{"compound": "TmCoGe2", "space_group": "Cmcm", "method": "r2SCAN", "volume [Å³/atom]": 17}
{"compound": "LiMnI₃", "space_group": "R3̄", "method": "r²SCAN+U+rVV10", "volume [Å³/atom]": 31}
{"compound": "ordered MgSn₀.₉₃₇₅Ge₀.₀₆₂₅O₃", "space_group": "R3", "method": "r²SCANh", "volume [Å³/atom]": 11}
{"compound": "Mg3Ir3Si8", "space_group": "F-43m", "method": "r2SCAN", "volume [Å³/atom]": 16}
{"compound": "BiGa₇Nb₈O₃₂", "space_group": "P1", "system": "ISPIN = 1", "method": "r²SCANh", "volume [Å³/atom]": 13}
{"compound": "Hf₃Ni₃Sb₄", "space_group": "I4̄3d", "method": "PBEsol", "volume [Å³/atom]": 18}
{"compound": "O3-type sodium chromite", "method": "r²SCAN+rVV10", "volume [Å³/atom]": 10}
{"compound": "PaSc₃Ru₃", "space_group": "I4mm", "method": "r2SCAN", "volume [Å³/atom]": 19}